With DFT (r2SCAN), we obtain for an H atom (neighbours Ga at 1.60 Å (which has 3 O), Zn at 2.00 Å (3 O), In at 2.40 Å (4 O); nearest O at 2.65 and 2.66 Å) at an O vacancy holding one H (charge +1; as H on metal; the missing O was bonded to 1 In, 1 Ga and 1 Zn; nearest metals Ga at 1.7 Å, Zn at 2.1 Å, In at 2.3 Å, Zn at 2.8 Å and Zn at 3.0 Å) in amorphous InGaZnO4 (remark: such values missed their lab check, which had only other elements; a learned potential made the glass) a ²H QCC (C_Q) of 0.070 MHz and an EFG asymmetry parameter η of 0.24.